Within GGA-PBEsol, Ga4NP2As (P3m1, trigonal) is found to have a formation energy from the elements of -0.22 eV per atom.